{"compound": "AgCd2AlO4", "space_group": "#121", "system": "substitutional Sm on the Cd site", "method": "r²SCAN with HSE06 band edges", "remark": "4f levels left out", "(+/0) defect level above the top of the valence band [eV]": 1.34, "(+/0) defect level below the bottom of the conduction band [eV]": 0.02}
{"compound": "Cu2ZnSnSeS3", "space_group": "#1", "system": "substitutional Sb on the Sn site", "method": "r²SCAN with HSE06 band edges", "(+/0) defect level above the top of the valence band [eV]": 0.61, "(+/0) defect level below the bottom of the conduction band [eV]": 0.55, "(0/−) defect level above the top of the valence band [eV]": 1.05, "(0/−) defect level below the bottom of the conduction band [eV]": 0.10}
{"compound": "BeCdSn2As4", "space_group": "#82", "system": "substitutional Al on the Be site", "method": "HSE06", "remark": "further charges may be stable", "(+/0) defect level above the top of the valence band [eV]": 0.83, "(+/0) defect level below the bottom of the conduction band [eV]": 0.00}
{"compound": "Sm(IO3)3", "space_group": "#14", "system": "substitutional Mg on the Sm site", "method": "HSE06", "remark": "4f levels left out", "(3+/+) defect level above the top of the valence band [eV]": 1.01, "(3+/+) defect level below the bottom of the conduction band [eV]": 3.98, "(+/−) defect level above the top of the valence band [eV]": 1.13, "(+/−) defect level below the bottom of the conduction band [eV]": 3.86}
{"compound": "α-Al2O3", "system": "defect pair of substitutional La on the Al site and a native O interstitial", "method": "PBE0", "(2+/+) defect level above the top of the valence band [eV]": 0.82, "(+/0) defect level above the top of the valence band [eV]": 1.79, "(0/2−) defect level above the top of the valence band [eV]": 4.66}
{"compound": "Sr2ZnBiP", "space_group": "#11", "system": "P vacancy", "method": "HSE06", "remark": "further charges may be stable", "(+/0) defect level above the top of the valence band [eV]": 0.84, "(+/0) defect level below the bottom of the conduction band [eV]": 0.00}
{"compound": "beta-Si3N4", "system": "defect pair of substitutional Hf on the Si site and substitutional Hf on the Si site", "method": "PBE0", "(0/−) defect level above the top of the valence band [eV]": 4.52, "(−/2−) defect level above the top of the valence band [eV]": 5.20}
{"compound": "Al2Si2O7", "space_group": "#15", "system": "substitutional Cl on the O site, 8f site at (0.21, 0.42, 0.11)", "method": "r²SCAN with HSE06 band edges", "(+/−) defect level above the top of the valence band [eV]": 5.53, "(+/−) defect level below the bottom of the conduction band [eV]": 1.65}